Computed values

Within binary-encounter-Bethe (BEB) theory on Hartree-Fock orbitals with an ωB97M-V threshold, gaseous WCl5(NiPr2) (name: pentachloro(diisopropylamido)tungsten) (remark: not checked against measurements) is found to have a total EI cross section (10 eV) of 0.0736 Å², a total EI cross section (12 eV) of 0.498 Å², a total EI cross section (15 eV) of 3.32 Å², a total EI cross section (20 eV) of 11.3 Å², a total EI cross section (30 eV) of 23.1 Å² and a total EI cross section (50 eV) of 33.3 Å².
GaN (10-10) slab with every top Ga bonded to one OH and every top N to one H, after swapping 2.0 OH/nm² for Cl (0.99 nm² cell) was studied in HSE06//r²SCAN+rVV10, where its E<sub>HOMO</sub> of the slab's top half (vs. vacuum level) equals -7.62 eV and its lowest unoccupied state in the upper half of the slab, referenced to the vacuum level equals -3.77 eV.
Al diffusion along the fcc Rh Σ3[1-10](111) STGB was studied in DFT-r2SCAN (remark: this method missed its lab check), where its E<sub>a</sub> along [1-10], with any defect formation energy included equals 3.24 eV, its E<sub>a</sub> along [11-2], with any defect formation energy included equals 3.24 eV, its activation energy in the easiest direction minus the bulk value equals -0.22 eV and its effective boundary activation energy with segregation, Q<sub>gb</sub> + E<sub>seg</sub>, minus the bulk activation energy (lowest-Q direction) equals -0.31 eV.
an anatase cell of 16 TiO<sub>2</sub> units with 1 La and 1 P occupying Ti positions (lowest arrangement found, stress-free, space group P1, the ideal anatase cell's axes a ≤ b) was studied in PBEsol on r²SCAN+rVV10 geometries (remark: not checked against measurements), where its mean Z*<sub>aa</sub>(P) equals 3.80 e, its bb component of the Born effective charge tensor averaged over P sites equals 4.61 e, its ⟨Z*<sub>cc</sub>⟩ of P equals 4.67 e, its mean Z*<sub>aa</sub>(O) equals -3.11 e, its bb component of the Born effective charge tensor averaged over O sites equals -2.82 e and its ⟨Z*<sub>cc</sub>⟩ of O equals -2.60 e.
Within harmonic transition-state theory on RPBE//rev-vdW-DF2, the reaction Ni(acac)2* → Ni(CH3C(O)CC(CH3)O)(acac)* + H* on Al/Ni-terminated NiAl(110) precovered with 4.9 C2H5 per nm² (1.64 nm² cell, acac: acetylacetonate) (remark: may be too fast, as any rise to the separated fragments isn't counted) is found to have a log10 of the unblocked reaction probability per gas-surface encounter at 300 °C (no blocking by the layer) of -48.7.
The reaction Ni* + 2 Cl* + 2 H2(g) → NiH2(g) + 2 HCl(g) at the added Ni atom (originally bonded to 4 Cl) on NiCl<sub>2</sub>(10-14) with a single extra NiCl<sub>2</sub> formula unit (1.44 nm² cell) was studied in HSE06-D3(BJ)//r²SCAN+rVV10 (remark: r2SCAN+rVV10 missed its lab check on which materials etch; another spin state is close in energy; its electronic state is in doubt), where its overall reaction energy, normalized per atom removed equals 4.34 eV.
Within DFT-r2SCAN, Cu on Ga's site in zinc-blende GaP (F-43m) (net spin 1 μB at charge -1 and 0 μB at charge -2) (remark: such values missed their lab check) is found to have a lattice relaxation energy in charge state -1, starting from the relaxed structure of charge state -2 of 0.10 eV, a Huang–Rhys S of the final charge state -1 after a vertical transition at the geometry of charge state -2 of 4.7, a 1D effective phonon energy ħΩ, charge -1, -1/-2 CCD of 17 meV, a lattice relaxation energy in charge state -2, starting from the relaxed structure of charge state -1 of 0.11 eV, a Huang–Rhys S of the final charge state -2 after a vertical transition at the geometry of charge state -1 of 5.0 and a 1D effective phonon energy ħΩ, charge -2, -1/-2 CCD of 18 meV.
Within DFT-HSE06, a Ga vacancy near the interface of SiO2 on the polar faces of GaN (6.0 Å into the GaN from interface 1, the Ga face, (0001), of GaN against SiO2, at a site bonded to 4 N) (remark: one site in one model) is found to have a total spin moment in charge state -2 of 1 μB, a shortest N···N separation across the vacancy, charge state -2 of 3.38 Å and a largest atomic Hirshfeld spin population, on N, charge state -2 of 0.74 μB.
Within ωB97M-V/C-PCM//B3LYP-D4, the aqueous cleavage of the B-O bond of B(OH)2-OSi(OH)3 (a cluster model of borosilicate glass) by HF (6 further explicit waters, etchant at 1 mol/L, associative path) (remark: this method missed its lab check; the change with temperature is unreliable) is found to have a lg(k/s⁻¹) per bond from Eyring theory at 80 °C and c(etchant) = 1 mol/L of 3.5.
Si on P's site at the P core of the perfect 60° dislocation in InP (F-43m) (Burgers vector 1/2⟨110⟩, line along ⟨110⟩, glide plane (111), core structure: glide set, with a 5/7 ring and a single period, one defect per 16.7 Å of line) was studied in DFT-r2SCAN (remark: not checked against measurements), where its (0/-1) transition level above the bulk valence band maximum for the defect in bulk material equals 0.08 eV.
Within DFT-r2SCAN, interstitial iron (Fe<sub>i</sub>) diffusion in hafnium metal (Hf) (P6<sub>3</sub>/mmc, #194) (remark: not checked against measurements) is found to have a formation energy of the highest transition state for Fe migration, referenced to bulk Fe of 2.21 eV.
an isolated F adatom on Pt(111) was studied in RPBE (remark: not checked against measurements; the program warned about an electronic state), where its atomic adsorption energy with respect to the isolated atom (negative means binding) equals -2.707 eV.
Within DFT-r2SCAN, monoclinic-phase Hf<sub>0.5</sub>Zr<sub>0.5</sub>O<sub>2</sub> (P21/c) with 3.12% of anion sites occupied by Se (stress-free, one quasi-random Hf16Zr16O62Se2 cell) (remark: not checked against measurements) is found to have an energy difference from the polar Pca2_1 phase, E − E(Pca2_1) of -65.8 meV per formula unit.
Within r²SCAN+rVV10, the removal of one surface atom as LaBr3(g) on hexagonal La<sub>2</sub>O<sub>3</sub>(0001) with 5.8 HBr nm⁻² adsorbed on the initially clean surface (1.20 nm² cell) (remark: not checked against measurements; a rebuilt layer, which a real surface needn't reach; an upper bound) is found to have a ΔE<sub>removal</sub> at the most favorable site found, with any ligands drawn from the surface of 6.10 eV.
a free-standing (100) film of 6 cation layers cut from non-polar orthorhombic (Pbcn) ZrO2 (indexed on a 5.0 × 5.6 × 5.2 Å cell, bare) was studied in r²SCAN+rVV10 (remark: not checked against measurements; the Pbcn crystal isn't quite a minimum; it may have no barrier to the lower form; only metastable), where its modulus of the in-plane polar displacement u<sub>IP</sub> (cations relative to anions, slab centre) equals 0.045 Å and its abs. OOP polar displacement, cations vs. anions, film center equals 0.016 Å.
The germanium-silicon pair (GeAl–SiAl) in alpha-aluminum(III) oxide (R-3c, #167) (charge +1, spin 1/2, about C1 symmetry, nucleus: Al with 6 O at 1.84 to 2.00 Å, 3.43 Å from the atom with the most spin) was studied in PBEsol on HSE06 geometries (remark: this charge is never the stable one; the isotropic part lacks core polarization), where its isotropic component of the aluminum-27 hyperfine interaction equals 9.31 MHz and its axial part b of the aluminum-27 hyperfine interaction (A∥ = A<sub>iso</sub> + 2b) equals 0.95 MHz.